Computed values

r2SCAN+rVV10 predicts that monoclinic Na₂CdGeSe₄ (C2, no. 5) has a Ge–Se nearest-neighbor distance of 2.35 Å, a Cd–Se nearest-neighbor distance of 2.62 Å and a Na–Se nearest-neighbor distance of 2.78 Å.
r2SCAN predicts that CoPdAs (P4/nmm) has a Co–As nearest-neighbor distance of 2.30 Å and a Pd–As nearest-neighbor distance of 2.45 Å.
r2SCAN+rVV10 predicts that tetragonal CuGa₄AlTe₈ (P4̄2m, no. 111) has a Cu–Te nearest-neighbor distance of 2.56 Å, a Ga–Te nearest-neighbor distance of 2.61 Å and an Al–Te nearest-neighbor distance of 2.63 Å.
r2SCAN predicts that TiNb14Mo (Cmmm) has a Nb–Mo nearest-neighbor distance of 2.78 Å, a shortest Nb–Nb distance of 2.83 Å and a Ti–Nb nearest-neighbor distance of 2.83 Å.
r2SCAN gives Ca2Pd4Ga3Si (P-4m2) a Pd–Ga nearest-neighbor distance of 2.49 Å, a Pd–Si nearest-neighbor distance of 2.49 Å and a Ca–Pd nearest-neighbor distance of 3.22 Å.
r2SCAN gives ScZr2Co2 (P4/mbm) a Zr–Co nearest-neighbor distance of 2.71 Å and a Sc–Co nearest-neighbor distance of 2.88 Å.
r2SCAN gives trigonal CaScNi₂Ge₂ (P3̄m1, no. 164) a Ni–Ge nearest-neighbor distance of 2.42 Å, a Sc–Ni nearest-neighbor distance of 2.71 Å and a Ca–Ge nearest-neighbor distance of 3.15 Å.
r2SCAN gives tetragonal NiRh₂Cu (I4̄m2, no. 119) a Ni–Rh nearest-neighbor distance of 2.58 Å and a Rh–Cu nearest-neighbor distance of 2.58 Å.
r2SCAN predicts that orthorhombic LaHf₂Sn (Cmcm, no. 63) has a shortest Hf–Hf distance of 3.05 Å, a Hf–Sn nearest-neighbor distance of 3.13 Å and a La–Sn nearest-neighbor distance of 3.31 Å.
r2SCAN+rVV10 predicts that monoclinic LaSb₃Se₆ (P2₁/m, no. 11) has a Sb–Se nearest-neighbor distance of 2.61 Å and a La–Se nearest-neighbor distance of 3.03 Å.
r2SCAN+rVV10 gives monoclinic Ba₄AsPBr₂ (P2/m, no. 10) a Ba–P nearest-neighbor distance of 3.19 Å, a Ba–As nearest-neighbor distance of 3.22 Å and a Ba–Br nearest-neighbor distance of 3.48 Å.
r2SCAN predicts that rhombohedral Zr₃NbV₈ (R3m, no. 160) has a shortest V–V distance of 2.56 Å, a Zr–V nearest-neighbor distance of 2.97 Å and a Nb–V nearest-neighbor distance of 2.99 Å.